Relaxed structures from a DFT study of SiMe2(NMe2)2 adsorbed on hydroxylated β-Ga2O3(010), with 5.8 terminal OH and 5.8 bridging OH per nm²

They can include metastable forms and reference structures, such as a clean host or a free molecule. Learned potentials proposed many of the starting structures, and made any amorphous part.

A slab (C6Ga48H50N2O88Si), relaxed in r2SCAN+rVV10 with the first 64 atoms held:
195
Lattice="11.595 0 0 -2.9132 11.8541 0 0 0 33" pbc="T T F"
H 0.086 2.013 5
H 5.877 2.017 5.003
H 3.481 5.823 5.08
H 9.279 5.826 5.08
H 0.776 6.104 5.14
H 6.575 6.106 5.142
H 3.143 9.469 5.338
H 8.938 9.467 5.337
O 2.661 6.245 5.365
O 8.458 6.245 5.366
O -0.102 5.953 5.536
O 5.697 5.956 5.538
O 2.764 10.25 5.752
O 8.56 10.249 5.751
O -0.211 1.915 5.909
O 5.583 1.913 5.912
H -0.789 7.461 6.334
H 5.008 7.463 6.335
H 4.661 0.448 6.402
H 10.461 0.448 6.402
H -1.98 11.414 6.382
H 3.818 11.414 6.382
H 4.384 3.201 6.571
H 10.173 3.206 6.567
Ga 0.117 4.928 7.009
Ga 5.914 4.929 7.009
Ga 2.827 6.977 6.999
Ga 8.624 6.977 7
O 1.466 0.061 7.066
O 7.263 0.061 7.067
O -1.32 7.886 7.054
O 4.476 7.888 7.054
O 1.3 11.826 7.138
O 7.098 11.827 7.137
O 1.547 3.789 7.156
O 7.344 3.789 7.156
O 4.306 3.982 7.152
O 10.102 3.982 7.155
O 1.374 8.075 7.207
O 7.172 8.075 7.207
Ga 1.709 9.922 7.244
Ga 7.506 9.922 7.244
Ga 1.116 1.959 7.26
Ga 6.912 1.959 7.261
Ga 2.921 4.041 8.534
Ga 8.717 4.042 8.535
Ga 4.236 1.048 8.644
Ga 10.034 1.049 8.644
O 2.686 2.036 8.598
O 8.483 2.036 8.598
O 0.06 5.902 8.586
O 5.857 5.903 8.587
O 2.857 5.961 8.554
O 8.654 5.961 8.554
Ga -0.029 7.827 8.558
Ga 5.768 7.827 8.558
O 0.17 9.835 8.603
O 5.967 9.835 8.604
Ga -1.381 10.825 8.586
Ga 4.416 10.825 8.587
O 2.834 9.941 8.747
O 8.632 9.941 8.747
O 0.025 1.931 8.768
O 5.823 1.93 8.769
O 4.15 3.977 10.041
O 9.947 3.978 10.049
O -1.294 7.877 10.041
O 4.503 7.885 10.039
O 1.54 3.847 10.133
O 7.338 3.846 10.135
Ga -0.036 4.839 10.069
Ga 5.761 4.835 10.065
Ga 2.898 7.005 10.071
Ga 8.693 7.001 10.075
O 1.329 8.015 10.139
O 7.129 8.016 10.139
O 4.275 0.048 10.189
O 10.074 0.049 10.189
Ga 1.328 1.867 10.221
Ga 7.128 1.868 10.223
Ga 1.55 9.993 10.212
Ga 7.348 9.993 10.213
O -1.402 11.813 10.158
O 4.397 11.813 10.159
Ga 2.982 4.042 11.553
Ga 8.784 4.038 11.567
O 0.048 5.9 11.572
O 5.849 5.908 11.558
O 2.814 5.962 11.589
O 8.613 5.957 11.594
Ga -0.128 7.817 11.565
Ga 5.67 7.822 11.563
O 0.09 9.799 11.649
Ga 4.353 1.063 11.733
Ga 10.151 1.064 11.734
O 0.173 1.921 11.746
O 5.972 1.916 11.747
O 2.775 2.056 11.657
O 8.574 2.058 11.662
O 5.888 9.802 11.65
O 2.708 9.94 11.746
O 8.506 9.942 11.747
Ga -1.477 10.814 11.714
Ga 4.319 10.816 11.717
O 4.297 4.005 12.969
O 10.089 4.008 13.01
O -1.414 7.844 13.022
O 4.382 7.851 13.021
Ga 0.084 4.889 13.091
Ga 5.882 4.896 13.075
Ga 2.8 6.958 13.134
Ga 8.598 6.954 13.138
O 1.642 3.908 13.171
O 7.436 3.909 13.173
O 1.243 7.942 13.162
O 7.047 7.946 13.159
Ga 1.443 9.954 13.229
Ga 7.242 9.955 13.232
O 4.266 0.026 13.253
O 10.063 0.029 13.254
Ga 1.416 1.897 13.261
Ga 7.2 1.898 13.272
O -1.435 11.827 13.267
O 4.36 11.826 13.273
Ga 3.237 3.991 14.501
Ga 9.002 3.994 14.526
Ga -0.296 7.846 14.53
Ga 5.504 7.841 14.528
O 2.793 2.161 14.634
O 8.583 2.162 14.639
O 0.111 5.95 14.614
O 5.904 5.956 14.592
O 0.043 9.693 14.589
O 5.844 9.689 14.588
O 0.031 1.96 14.652
O 5.824 1.971 14.664
O 2.857 5.889 14.672
O 8.662 5.892 14.681
O 2.742 9.873 14.738
O 8.539 9.89 14.746
Ga 4.223 1.019 14.818
Ga 10.012 1.024 14.817
Ga -1.404 10.799 14.809
Ga 4.393 10.788 14.809
H -0.05 2.754 15.215
H 5.675 2.801 15.177
H 5.431 5.417 15.289
H -0.342 5.463 15.342
H 3.394 6.381 15.355
H 9.198 6.398 15.361
H 2.208 10.292 15.455
H 8.002 10.305 15.463
O 4.6 4.06 15.777
O 10.347 4.035 15.865
O -1.345 7.52 16.031
O 4.469 7.528 16.048
O 10.219 0 16.292
O 1.524 11.828 16.28
H -1.748 8.305 16.414
H 4.055 8.322 16.401
O -1.244 11.534 16.446
H 7.219 4.204 16.485
O 4.527 11.5 16.457
H 6.597 0.032 16.728
H 0.841 0.091 16.725
H 4.32 4.05 16.741
H 0.645 11.665 16.667
H 6.428 11.694 16.682
H 10.038 3.965 16.772
H 6.711 5.679 17.305
H 2.752 2.286 17.445
H 1.893 4.519 17.419
C 7.221 4.728 17.458
H 7.174 2.07 17.654
H 8.267 4.95 17.719
H 2.797 5.846 18.153
H 4.26 1.921 18.275
C 3.358 2.535 18.323
N 3.709 3.956 18.313
C 2.521 4.799 18.275
H 4.995 6.761 18.424
N 6.585 3.93 18.477
C 7.206 2.626 18.602
H 8.265 2.72 18.884
H 2.789 2.252 19.219
H 1.899 4.701 19.177
Si 5.131 4.417 19.257
H 6.715 2.026 19.369
C 5.105 6.271 19.395
H 6.035 6.623 19.847
H 4.282 6.604 20.031
H 4.973 2.493 20.847
C 5.042 3.58 20.921
H 5.914 3.817 21.534
H 4.152 3.921 21.457

A slab (C6Ga48H50N2O88Si), relaxed in r2SCAN+rVV10 with the first 64 atoms held:
195
Lattice="11.595 0 0 -2.9132 11.8541 0 0 0 33" pbc="T T F"
H 0.086 2.013 5
H 5.877 2.017 5.003
H 3.481 5.823 5.08
H 9.279 5.826 5.08
H 0.776 6.104 5.14
H 6.575 6.106 5.142
H 3.143 9.469 5.338
H 8.938 9.467 5.337
O 2.661 6.245 5.365
O 8.458 6.245 5.366
O -0.102 5.953 5.536
O 5.697 5.956 5.538
O 2.764 10.25 5.752
O 8.56 10.249 5.751
O -0.211 1.915 5.909
O 5.583 1.913 5.912
H -0.789 7.461 6.334
H 5.008 7.463 6.335
H 4.661 0.448 6.402
H 10.461 0.448 6.402
H -1.98 11.414 6.382
H 3.818 11.414 6.382
H 4.384 3.201 6.571
H 10.173 3.206 6.567
Ga 0.117 4.928 7.009
Ga 5.914 4.929 7.009
Ga 2.827 6.977 6.999
Ga 8.624 6.977 7
O 1.466 0.061 7.066
O 7.263 0.061 7.067
O -1.32 7.886 7.054
O 4.476 7.888 7.054
O 1.3 11.826 7.138
O 7.098 11.827 7.137
O 1.547 3.789 7.156
O 7.344 3.789 7.156
O 4.306 3.982 7.152
O 10.102 3.982 7.155
O 1.374 8.075 7.207
O 7.172 8.075 7.207
Ga 1.709 9.922 7.244
Ga 7.506 9.922 7.244
Ga 1.116 1.959 7.26
Ga 6.912 1.959 7.261
Ga 2.921 4.041 8.534
Ga 8.717 4.042 8.535
Ga 4.236 1.048 8.644
Ga 10.034 1.049 8.644
O 2.686 2.036 8.598
O 8.483 2.036 8.598
O 0.06 5.902 8.586
O 5.857 5.903 8.587
O 2.857 5.961 8.554
O 8.654 5.961 8.554
Ga -0.029 7.827 8.558
Ga 5.768 7.827 8.558
O 0.17 9.835 8.603
O 5.967 9.835 8.604
Ga -1.381 10.825 8.586
Ga 4.416 10.825 8.587
O 2.834 9.941 8.747
O 8.632 9.941 8.747
O 0.025 1.931 8.768
O 5.823 1.93 8.769
O 4.149 3.978 10.049
O 9.947 3.979 10.042
O -1.294 7.883 10.039
O 4.503 7.88 10.041
O 1.541 3.846 10.135
O 7.337 3.847 10.132
Ga -0.036 4.838 10.068
Ga 5.761 4.839 10.069
Ga 2.896 7.001 10.075
Ga 8.695 7.005 10.071
O 1.33 8.016 10.14
O 7.127 8.016 10.139
O 4.276 0.048 10.189
O 10.072 0.047 10.188
Ga 1.329 1.868 10.222
Ga 7.127 1.867 10.221
Ga 1.55 9.993 10.213
Ga 7.348 9.993 10.213
O -1.401 11.813 10.158
O 4.395 11.812 10.159
Ga 2.985 4.04 11.566
Ga 8.78 4.043 11.553
O 0.052 5.907 11.564
O 5.845 5.903 11.57
O 2.816 5.959 11.595
O 8.61 5.963 11.589
Ga -0.128 7.821 11.564
Ga 5.669 7.819 11.565
O 5.887 9.799 11.65
Ga 4.352 1.064 11.734
Ga 10.15 1.063 11.732
O 0.174 1.916 11.745
O 5.969 1.921 11.745
O 2.776 2.059 11.662
O 8.572 2.057 11.656
O 0.09 9.801 11.651
O 2.707 9.94 11.748
O 8.506 9.941 11.747
Ga -1.478 10.816 11.716
Ga 4.319 10.812 11.714
O 4.291 4.01 13.008
O 10.094 4.007 12.97
O -1.413 7.848 13.022
O 4.383 7.846 13.023
Ga 0.083 4.898 13.084
Ga 5.882 4.892 13.088
Ga 2.8 6.955 13.14
Ga 8.598 6.958 13.134
O 1.637 3.911 13.173
O 7.437 3.909 13.167
O 1.247 7.945 13.165
O 7.042 7.945 13.162
Ga 1.443 9.956 13.233
Ga 7.24 9.955 13.23
O 4.266 0.029 13.255
O 10.06 0.025 13.252
Ga 1.403 1.899 13.269
Ga 7.21 1.896 13.259
O -1.437 11.828 13.272
O 4.359 11.825 13.267
Ga 3.206 3.995 14.524
Ga 9.027 3.99 14.499
Ga -0.295 7.842 14.532
Ga 5.501 7.847 14.531
O 2.787 2.164 14.637
O 8.583 2.159 14.626
O 0.106 5.951 14.61
O 5.912 5.954 14.611
O 0.043 9.693 14.589
O 5.841 9.694 14.592
O 0.024 1.969 14.655
O 5.826 1.961 14.653
O 2.86 5.891 14.684
O 8.657 5.889 14.671
O 2.739 9.889 14.747
O 8.538 9.883 14.742
Ga 4.213 1.024 14.818
Ga 10.015 1.024 14.812
Ga -1.403 10.796 14.811
Ga 4.391 10.798 14.809
H -0.13 2.803 15.162
H 5.751 2.753 15.219
H -0.366 5.425 15.313
H 5.453 5.458 15.332
H 3.395 6.398 15.364
H 9.195 6.384 15.352
H 2.204 10.305 15.464
H 8.003 10.291 15.461
O 10.382 4.041 15.784
O 4.56 4.047 15.856
O -1.341 7.533 16.038
O 4.45 7.519 16.03
O 4.424 -0.001 16.291
O 10.217 0.008 16.297
H -1.755 8.324 16.396
H 4.046 8.303 16.414
O 4.551 11.525 16.449
H 1.391 4.065 16.517
O -1.268 11.522 16.454
H 0.8 0.047 16.728
H 6.644 0.1 16.723
H 10.082 3.917 16.732
H 0.635 11.699 16.688
H 6.417 11.683 16.661
H 4.256 4.054 16.768
H 1.114 2.529 17.348
H 7.679 3.067 17.408
C 1.446 3.556 17.496
H 8.231 5.391 17.478
H 0.804 6.191 17.637
H 2.505 3.517 17.797
H 8.709 1.87 18.183
H 9.724 5.939 18.233
C 8.323 2.884 18.279
N 9.412 3.854 18.303
C 8.903 5.225 18.328
H 10.97 1.219 18.367
N 0.66 4.253 18.485
C 1.018 5.656 18.573
H 2.09 5.77 18.786
H 7.688 2.939 19.175
Si -0.717 3.553 19.244
H 8.34 5.446 19.245
C 11.095 1.709 19.337
H 0.469 6.149 19.375
H 0.493 1.463 19.718
H 10.36 1.27 20.016
C -0.92 4.326 20.932
H -1.12 5.398 20.888
H 9.83 3.863 21.449
H -0.03 4.178 21.546

A slab (C6Ga48H50N2O88Si), relaxed in r2SCAN+rVV10 with the first 64 atoms held:
195
Lattice="11.595 0 0 -2.9132 11.8541 0 0 0 33" pbc="T T F"
H 0.086 2.013 5
H 5.877 2.017 5.003
H 3.481 5.823 5.08
H 9.279 5.826 5.08
H 0.776 6.104 5.14
H 6.575 6.106 5.142
H 3.143 9.469 5.338
H 8.938 9.467 5.337
O 2.661 6.245 5.365
O 8.458 6.245 5.366
O -0.102 5.953 5.536
O 5.697 5.956 5.538
O 2.764 10.25 5.752
O 8.56 10.249 5.751
O -0.211 1.915 5.909
O 5.583 1.913 5.912
H -0.789 7.461 6.334
H 5.008 7.463 6.335
H 4.661 0.448 6.402
H 10.461 0.448 6.402
H -1.98 11.414 6.382
H 3.818 11.414 6.382
H 4.384 3.201 6.571
H 10.173 3.206 6.567
Ga 0.117 4.928 7.009
Ga 5.914 4.929 7.009
Ga 2.827 6.977 6.999
Ga 8.624 6.977 7
O 1.466 0.061 7.066
O 7.263 0.061 7.067
O -1.32 7.886 7.054
O 4.476 7.888 7.054
O 1.3 11.826 7.138
O 7.098 11.827 7.137
O 1.547 3.789 7.156
O 7.344 3.789 7.156
O 4.306 3.982 7.152
O 10.102 3.982 7.155
O 1.374 8.075 7.207
O 7.172 8.075 7.207
Ga 1.709 9.922 7.244
Ga 7.506 9.922 7.244
Ga 1.116 1.959 7.26
Ga 6.912 1.959 7.261
Ga 2.921 4.041 8.534
Ga 8.717 4.042 8.535
Ga 4.236 1.048 8.644
Ga 10.034 1.049 8.644
O 2.686 2.036 8.598
O 8.483 2.036 8.598
O 0.06 5.902 8.586
O 5.857 5.903 8.587
O 2.857 5.961 8.554
O 8.654 5.961 8.554
Ga -0.029 7.827 8.558
Ga 5.768 7.827 8.558
O 0.17 9.835 8.603
O 5.967 9.835 8.604
Ga -1.381 10.825 8.586
Ga 4.416 10.825 8.587
O 2.834 9.941 8.747
O 8.632 9.941 8.747
O 0.025 1.931 8.768
O 5.823 1.93 8.769
O 4.15 3.977 10.041
O 9.947 3.979 10.049
O -1.294 7.878 10.041
O 4.504 7.884 10.039
O 1.54 3.846 10.132
O 7.339 3.846 10.134
Ga -0.036 4.839 10.069
Ga 5.761 4.837 10.067
Ga 2.898 7.005 10.071
Ga 8.693 7.001 10.075
O 1.329 8.015 10.14
O 7.129 8.017 10.14
O 4.275 0.047 10.188
O 10.074 0.049 10.189
Ga 1.328 1.867 10.221
Ga 7.128 1.868 10.222
Ga 1.55 9.992 10.213
Ga 7.348 9.993 10.213
O -1.402 11.813 10.158
O 4.397 11.813 10.158
Ga 2.983 4.043 11.554
Ga 8.783 4.039 11.565
O 0.049 5.901 11.572
O 5.851 5.908 11.562
O 2.813 5.962 11.588
O 8.614 5.958 11.594
Ga -0.129 7.817 11.565
Ga 5.671 7.822 11.563
Ga 4.353 1.062 11.733
Ga 10.15 1.063 11.735
O 0.173 1.921 11.746
O 5.972 1.916 11.743
O 2.776 2.056 11.657
O 8.574 2.059 11.661
O 0.09 9.798 11.651
O 5.888 9.802 11.651
O 2.707 9.939 11.747
O 8.505 9.942 11.748
Ga -1.477 10.815 11.715
Ga 4.319 10.815 11.715
O 4.3 4.008 12.97
O 10.091 4.008 13.007
O -1.415 7.843 13.023
O 4.383 7.847 13.02
Ga 0.087 4.888 13.089
Ga 5.883 4.901 13.082
Ga 2.8 6.956 13.134
Ga 8.596 6.954 13.139
O 1.643 3.908 13.167
O 7.436 3.911 13.171
O 1.244 7.942 13.165
O 7.045 7.945 13.161
Ga 1.442 9.954 13.231
Ga 7.242 9.956 13.233
O 4.263 0.025 13.253
O 10.064 0.03 13.257
Ga 1.416 1.898 13.259
Ga 7.198 1.898 13.267
O -1.436 11.828 13.268
O 4.36 11.826 13.269
Ga 3.242 3.991 14.504
Ga 9.003 3.993 14.518
Ga -0.296 7.845 14.531
Ga 5.5 7.84 14.53
O 0.027 1.968 14.65
O 2.79 2.163 14.634
O 8.581 2.163 14.633
O 0.109 5.946 14.615
O 5.908 5.954 14.606
O 0.042 9.692 14.59
O 5.843 9.688 14.59
O 5.818 1.973 14.651
O 2.857 5.884 14.671
O 8.654 5.889 14.683
O 2.741 9.883 14.741
O 8.539 9.889 14.746
Ga 4.22 1.021 14.816
Ga 10.011 1.027 14.819
Ga -1.404 10.799 14.81
Ga 4.395 10.791 14.806
H -0.034 2.748 15.231
H 5.663 2.807 15.159
H 5.434 5.418 15.304
H -0.354 5.46 15.339
H 3.389 6.385 15.354
H 9.192 6.394 15.362
H 2.208 10.301 15.459
H 8.003 10.303 15.464
O 4.607 4.05 15.782
O 10.323 4.043 15.878
O -1.347 7.518 16.029
O 4.442 7.529 16.031
O 10.227 0.004 16.294
O 1.522 11.843 16.288
H -1.751 8.301 16.413
H 4.034 8.32 16.395
O -1.247 11.535 16.446
O 4.541 11.524 16.444
H 0.834 0.083 16.727
H 6.621 0.08 16.709
H 4.313 3.977 16.744
H 0.641 11.678 16.672
H 6.437 11.701 16.686
H 10.004 4.032 16.784
H 7.053 2.49 16.945
H 7.073 4.229 17.304
H 2.48 2.37 17.427
H 1.975 4.747 17.382
C 7.215 3.235 17.736
H 5.601 6.168 17.92
H 8.267 3.138 18.048
H 3.095 5.904 18.108
C 2.64 4.921 18.239
H 3.87 1.793 18.341
C 3.082 2.548 18.326
N 3.67 3.887 18.289
H 6.151 0.922 18.731
N 6.335 3.034 18.871
C 5.661 5.888 18.975
H 2.01 4.936 19.14
H 2.434 2.401 19.201
Si 5.099 4.143 19.299
H 6.693 6.019 19.308
C 6.469 1.705 19.434
H 5.048 6.605 19.526
H 7.514 1.501 19.698
H 5.869 1.606 20.339
C 4.632 3.88 21.088
H 4.173 2.905 21.265
H 3.903 4.637 21.389
H 5.495 3.969 21.75

A slab (C6Ga48H50N2O88Si), relaxed in r2SCAN+rVV10 with the first 64 atoms held:
195
Lattice="11.595 0 0 -2.9132 11.8541 0 0 0 33" pbc="T T F"
H 0.086 2.013 5
H 5.877 2.017 5.003
H 3.481 5.823 5.08
H 9.279 5.826 5.08
H 0.776 6.104 5.14
H 6.575 6.106 5.142
H 3.143 9.469 5.338
H 8.938 9.467 5.337
O 2.661 6.245 5.365
O 8.458 6.245 5.366
O -0.102 5.953 5.536
O 5.697 5.956 5.538
O 2.764 10.25 5.752
O 8.56 10.249 5.751
O -0.211 1.915 5.909
O 5.583 1.913 5.912
H -0.789 7.461 6.334
H 5.008 7.463 6.335
H 4.661 0.448 6.402
H 10.461 0.448 6.402
H -1.98 11.414 6.382
H 3.818 11.414 6.382
H 4.384 3.201 6.571
H 10.173 3.206 6.567
Ga 0.117 4.928 7.009
Ga 5.914 4.929 7.009
Ga 2.827 6.977 6.999
Ga 8.624 6.977 7
O 1.466 0.061 7.066
O 7.263 0.061 7.067
O -1.32 7.886 7.054
O 4.476 7.888 7.054
O 1.3 11.826 7.138
O 7.098 11.827 7.137
O 1.547 3.789 7.156
O 7.344 3.789 7.156
O 4.306 3.982 7.152
O 10.102 3.982 7.155
O 1.374 8.075 7.207
O 7.172 8.075 7.207
Ga 1.709 9.922 7.244
Ga 7.506 9.922 7.244
Ga 1.116 1.959 7.26
Ga 6.912 1.959 7.261
Ga 2.921 4.041 8.534
Ga 8.717 4.042 8.535
Ga 4.236 1.048 8.644
Ga 10.034 1.049 8.644
O 2.686 2.036 8.598
O 8.483 2.036 8.598
O 0.06 5.902 8.586
O 5.857 5.903 8.587
O 2.857 5.961 8.554
O 8.654 5.961 8.554
Ga -0.029 7.827 8.558
Ga 5.768 7.827 8.558
O 0.17 9.835 8.603
O 5.967 9.835 8.604
Ga -1.381 10.825 8.586
Ga 4.416 10.825 8.587
O 2.834 9.941 8.747
O 8.632 9.941 8.747
O 0.025 1.931 8.768
O 5.823 1.93 8.769
O 4.151 3.98 10.041
O -1.291 7.875 10.043
O 4.505 7.886 10.039
O 7.341 3.847 10.138
O 1.54 3.851 10.131
O 9.949 3.982 10.052
Ga -0.036 4.848 10.082
Ga 5.764 4.837 10.069
Ga 2.899 7.007 10.069
Ga 8.694 6.999 10.074
O 1.33 8.013 10.142
O 7.128 8.014 10.138
O 4.275 0.046 10.188
O 10.075 0.046 10.186
Ga 1.328 1.873 10.215
Ga 7.128 1.871 10.223
Ga 1.551 9.991 10.215
Ga 7.345 9.99 10.209
O -1.404 11.817 10.151
O 4.396 11.815 10.157
O 2.776 2.058 11.648
Ga 8.793 4.039 11.576
Ga 2.982 4.052 11.553
O 0.049 5.897 11.596
O 5.85 5.905 11.566
O 2.815 5.969 11.588
O 8.617 5.957 11.593
Ga -0.126 7.813 11.571
Ga 5.669 7.819 11.565
O 0.095 9.796 11.649
O 5.886 9.805 11.647
Ga 4.357 1.064 11.731
Ga 10.148 1.06 11.727
O 0.165 1.93 11.745
O 5.976 1.915 11.749
O 8.576 2.057 11.658
O 8.505 9.937 11.741
Ga -1.476 10.803 11.695
Ga 4.316 10.818 11.714
O 2.707 9.941 11.752
O 4.298 4.003 12.97
O 10.093 3.99 13.019
O -1.416 7.863 13.019
O 4.377 7.856 13.018
Ga 0.079 4.886 13.129
Ga 5.885 4.893 13.085
Ga 2.796 6.962 13.135
Ga 8.597 6.968 13.129
Ga 1.425 1.906 13.223
O 1.645 3.912 13.157
O 7.437 3.902 13.183
O 1.24 7.95 13.183
O 7.038 7.951 13.151
Ga 7.235 9.95 13.221
Ga 1.441 9.957 13.239
O -1.419 11.827 13.232
O 4.272 0.029 13.252
O 10.08 0.027 13.251
Ga 7.22 1.901 13.27
O 4.371 11.83 13.268
Ga 3.231 3.994 14.5
Ga -0.314 7.843 14.542
Ga 5.493 7.84 14.53
O 2.791 2.157 14.617
O 8.631 2.158 14.624
Ga 9.007 4.011 14.551
O 5.891 5.956 14.603
O 0.035 9.704 14.607
O 5.846 9.689 14.59
O 0.108 1.962 14.739
O 5.845 1.964 14.671
O 0.078 5.944 14.653
O 2.845 5.886 14.666
O 8.629 5.91 14.655
O 8.54 9.884 14.748
Ga 4.232 1.033 14.809
Ga 10.055 1.03 14.807
O 2.741 9.905 14.753
Ga -1.412 10.808 14.772
Ga 4.403 10.799 14.807
H 5.684 2.8 15.175
H 5.423 5.417 15.302
H 0.678 1.589 15.444
H -0.435 5.456 15.359
H 3.372 6.386 15.354
H 9.146 6.401 15.358
H 7.989 10.311 15.446
H 2.207 10.318 15.473
O 4.593 4.042 15.777
O 10.111 4.279 16.017
O 4.429 7.536 16.025
O -1.399 7.566 16.018
O 4.392 0 16.287
O 10.245 0.003 16.292
H 10.584 3.489 16.292
H -1.876 8.348 16.308
O -1.409 11.818 16.288
H 4.023 8.327 16.393
O 4.595 11.525 16.443
H 6.741 0.195 16.701
H 4.3 4.017 16.744
H -2.265 11.732 16.737
H 0.603 11.72 16.679
H 6.441 11.71 16.664
H 7.077 2.571 16.945
H 2.428 2.501 17.422
H 7.115 4.297 17.352
H 1.983 4.894 17.38
C 7.226 3.291 17.762
H 5.638 6.222 17.937
H 8.265 3.185 18.099
H 3.133 6.016 18.112
C 2.652 5.046 18.237
H 3.805 1.889 18.332
C 3.036 2.663 18.32
N 3.656 3.986 18.282
H 6.061 0.968 18.65
N 6.3 3.068 18.857
C 5.693 5.935 18.99
H 2.023 5.072 19.138
H 2.385 2.531 19.195
Si 5.092 4.2 19.297
H 6.729 6.037 19.32
C 6.387 1.722 19.383
H 5.096 6.66 19.549
H 7.421 1.481 19.659
H 5.768 1.609 20.272
C 4.613 3.933 21.082
H 4.147 2.961 21.255
H 3.891 4.695 21.387
H 5.478 4.011 21.745

A slab (C6Ga48H50N2O88Si), relaxed in r2SCAN+rVV10 with the first 64 atoms held:
195
Lattice="11.595 0 0 -2.9132 11.8541 0 0 0 33" pbc="T T F"
H 0.086 2.013 5
H 5.877 2.017 5.003
H 3.481 5.823 5.08
H 9.279 5.826 5.08
H 0.776 6.104 5.14
H 6.575 6.106 5.142
H 3.143 9.469 5.338
H 8.938 9.467 5.337
O 2.661 6.245 5.365
O 8.458 6.245 5.366
O -0.102 5.953 5.536
O 5.697 5.956 5.538
O 2.764 10.25 5.752
O 8.56 10.249 5.751
O -0.211 1.915 5.909
O 5.583 1.913 5.912
H -0.789 7.461 6.334
H 5.008 7.463 6.335
H 4.661 0.448 6.402
H 10.461 0.448 6.402
H -1.98 11.414 6.382
H 3.818 11.414 6.382
H 4.384 3.201 6.571
H 10.173 3.206 6.567
Ga 0.117 4.928 7.009
Ga 5.914 4.929 7.009
Ga 2.827 6.977 6.999
Ga 8.624 6.977 7
O 1.466 0.061 7.066
O 7.263 0.061 7.067
O -1.32 7.886 7.054
O 4.476 7.888 7.054
O 1.3 11.826 7.138
O 7.098 11.827 7.137
O 1.547 3.789 7.156
O 7.344 3.789 7.156
O 4.306 3.982 7.152
O 10.102 3.982 7.155
O 1.374 8.075 7.207
O 7.172 8.075 7.207
Ga 1.709 9.922 7.244
Ga 7.506 9.922 7.244
Ga 1.116 1.959 7.26
Ga 6.912 1.959 7.261
Ga 2.921 4.041 8.534
Ga 8.717 4.042 8.535
Ga 4.236 1.048 8.644
Ga 10.034 1.049 8.644
O 2.686 2.036 8.598
O 8.483 2.036 8.598
O 0.06 5.902 8.586
O 5.857 5.903 8.587
O 2.857 5.961 8.554
O 8.654 5.961 8.554
Ga -0.029 7.827 8.558
Ga 5.768 7.827 8.558
O 0.17 9.835 8.603
O 5.967 9.835 8.604
Ga -1.381 10.825 8.586
Ga 4.416 10.825 8.587
O 2.834 9.941 8.747
O 8.632 9.941 8.747
O 0.025 1.931 8.768
O 5.823 1.93 8.769
O 4.151 3.977 10.046
O 9.946 3.978 10.049
O -1.294 7.882 10.038
O 4.504 7.88 10.039
O 1.541 3.846 10.132
O 7.339 3.847 10.135
Ga -0.036 4.836 10.067
Ga 5.762 4.838 10.07
Ga 2.897 7.003 10.071
Ga 8.695 7.002 10.073
O 1.331 8.016 10.139
O 7.127 8.014 10.14
O 4.277 0.05 10.189
O 10.072 0.048 10.189
Ga 1.329 1.867 10.22
Ga 7.127 1.869 10.222
Ga 1.55 9.995 10.213
Ga 7.346 9.993 10.212
O -1.403 11.813 10.157
O 4.396 11.814 10.159
Ga 2.984 4.039 11.559
Ga 8.781 4.043 11.565
O 0.046 5.904 11.565
O 5.846 5.9 11.572
O 2.811 5.956 11.586
O 8.612 5.961 11.592
Ga -0.127 7.821 11.561
Ga 5.67 7.817 11.563
O 0.091 9.803 11.646
O 5.887 9.799 11.649
Ga 4.354 1.066 11.734
Ga 10.149 1.062 11.735
O 0.171 1.919 11.742
O 5.971 1.924 11.747
O 2.776 2.058 11.657
O 8.573 2.06 11.662
O 2.707 9.945 11.748
O 8.502 9.938 11.747
Ga -1.48 10.811 11.713
Ga 4.321 10.816 11.717
O 4.29 4.009 13.002
O 10.085 4.006 13.004
O 4.381 7.84 13.013
O -1.414 7.851 13.015
Ga 0.078 4.89 13.08
Ga 5.878 4.893 13.094
Ga 2.795 6.955 13.128
Ga 8.599 6.96 13.135
O 1.632 3.905 13.164
O 7.435 3.913 13.178
O 7.039 7.94 13.165
O 1.246 7.95 13.156
Ga 1.443 9.964 13.232
Ga 7.237 9.955 13.232
O 4.267 0.037 13.257
O 10.058 0.028 13.254
Ga 1.405 1.89 13.259
Ga 7.211 1.9 13.263
O -1.439 11.822 13.266
O 4.361 11.83 13.27
Ga 3.195 3.993 14.509
Ga 9.011 3.996 14.53
Ga 5.491 7.846 14.526
Ga -0.288 7.851 14.52
O 0.022 1.956 14.646
O 5.82 1.972 14.65
O 2.776 2.161 14.629
O 8.582 2.164 14.641
O 5.902 5.948 14.627
O 0.114 5.955 14.595
O 0.042 9.697 14.582
O 5.83 9.691 14.582
O 2.842 5.886 14.663
O 8.669 5.897 14.677
O 2.734 9.895 14.748
O 8.533 9.881 14.74
Ga 4.207 1.031 14.824
Ga 10.007 1.018 14.822
Ga -1.411 10.794 14.81
Ga 4.388 10.801 14.813
H -0.056 2.749 15.212
H 5.787 2.735 15.253
H -0.331 5.459 15.323
H 5.425 5.452 15.336
H 3.372 6.404 15.343
H 9.216 6.405 15.349
H 2.199 10.322 15.461
H 8.001 10.29 15.464
O 10.379 4.036 15.842
O 4.492 4.045 15.878
O -1.33 7.513 16.019
O 4.386 7.527 15.992
H 3.949 8.309 16.345
O 1.517 11.85 16.287
O 7.311 11.839 16.288
H -1.743 8.283 16.421
O -1.249 11.514 16.449
O 4.551 11.517 16.455
H 7.574 4.495 16.598
H 0.844 0.083 16.732
H 6.64 0.075 16.743
H 0.642 11.69 16.682
H 6.436 11.685 16.687
H 10.086 4.038 16.758
H 4.167 4.133 16.779
H 7.549 7.393 17.008
H 6.532 8.852 17.105
C 7.323 8.278 17.61
H 8.216 8.923 17.63
H 6.351 3.894 17.711
C 7.396 4.192 17.652
H 8.006 3.298 17.846
H 4.675 5.936 17.81
H 9.56 5.903 17.785
N 7.698 5.246 18.58
C 9.116 5.515 18.713
C 4.845 5.726 18.869
H 9.661 4.607 19.012
N 6.948 7.898 18.953
H 4.653 4.67 19.084
H 5.747 9.602 19.345
H 4.107 6.309 19.428
Si 6.56 6.271 19.379
H 9.29 6.271 19.48
C 6.603 9.05 19.761
H 7.446 9.752 19.813
H 6.354 8.752 20.779
C 6.7 6.13 21.238
H 6.586 5.082 21.525
H 7.67 6.473 21.606
H 5.927 6.695 21.762
